r²SCAN run on La4RhAg3 in Pmm2, no. 25, -2.25% isotropic strain within the (100) plane (remark: doubtful) finished: smallest first-neighbour distance of lanthanum = 2.563 Å